First-principles data

NaGaHfCl6 [P-31c] by r2SCAN+rVV10 -> number of electrons in occupied 4s states per Ga atom 2.0, occupied Ga 4s band centre relative to the VBM -2.57 eV, number of electrons in occupied 4p states per Ga atom 0.8, number of electrons in occupied 5d states per Hf atom 2.4, number of electrons in occupied 3p states per Cl atom 5.4, occupied Cl 3p band centre relative to the VBM -2.74 eV